Simulation summary

compound	functional	remark	dissociation energy at 0 K [eV]
gas-phase dissociation MoCpF⁺ → MoF⁺ + Cp	ωB97M-V//ωB97X-D3(BJ)	not checked against measurements	5.19